Calculated properties

Formula & Space group & Theory & Maximum zone-center phonon frequency without the nonanalytic correction [1/cm] \\
\hline
BeMnF4 & I4_1/amd & r2SCAN+U & 846 \\